bare (100) face of MgO, surface Mg atom (bonded to 5 O, and to Cl of the adsorbate; 0.1 Å above the adsorbate-free surface's top heavy atom; one of 4 alike) beside intact adsorbed TaCl5, adsorbed at an areal density of 0.71/nm²; HSE06 ΔSCF on r2SCAN+rVV10 geometries (remark: its lab check passed, but had no case like this; a bond of the surface opens); core-level Mg 2p3/2 binding-energy shift (relative to the substrate's own line) 0.89 eV
pristine Ta(110), Mg atom (in C10H8Mg; bonded to 7 C, and to 3 Ta of the surface) of reacted MgCp2 (split into C10H8Mg (on Ta) and 2 × H (on Ta)), adsorbed at an areal density of 0.81/nm²; r2SCAN ΔSCF on r2SCAN+rVV10 geometries (remark: not checked against measurements; other products may be lower); core-level Mg 2p3/2 binding-energy shift (relative to Mg bonded to 10 C in gaseous MgCp2, after adding the adsorbate-free surface's work function) -1.35 eV; initial-state part of the Mg 2p3/2 shift (relative to Mg bonded to 10 C in gaseous MgCp2, after adding the adsorbate-free surface's work function) 1.45 eV; final-state (screening) part of the Mg 2p3/2 shift (relative to Mg bonded to 10 C in gaseous MgCp2, after adding the adsorbate-free surface's work function) -2.80 eV
p(2×2) asymmetric-dimer reconstruction of clean Ge(100), Mg atom (bonded to 7 C, and to Ge of the surface) of intact adsorbed MgCp2, adsorbed at an areal density of 0.78/nm²; PBEsol ΔSCF on r2SCAN+rVV10 geometries (remark: not checked against measurements; partly dissociated, with a bond stretched by over 18%); core-level Mg 2p3/2 binding-energy shift (relative to Mg bonded to 10 C in gaseous MgCp2) -1.46 eV
bare (110) face of GaAs, Mg atom (bonded to 7 C, and to As of the surface) of intact adsorbed MgCp2, adsorbed at an areal density of 0.74/nm²; PBEsol ΔSCF on r2SCAN+rVV10 geometries (remark: not checked against measurements; partly dissociated, with a bond stretched by over 18%); core-level Mg 2p3/2 binding-energy shift (relative to Mg bonded to 10 C in gaseous MgCp2) -1.14 eV